ωB97M-V//r2SCAN+rVV10 gives the reaction C4H7O2* + H* → nPrCOOH at a full inhibitor layer of butanoic acid (bound by nPrCOOH + OH* → C4H7O2* + H2O; 0.7 per nm²) on methylated amorphous SiO<sub>2</sub> as a model for SiOCH, with 2.8 Si–CH<sub>3</sub> nm⁻² and 1.4 OH nm⁻² (1.45 nm² cell) (remark: r2SCAN+rVV10 missed its lab check on layers' densities and losses; one patch of a glass that a learned potential made; the products lie above the transition state; the saddle may be that of another motion; the slab may have a lower form) an activation barrier of 0.65 eV.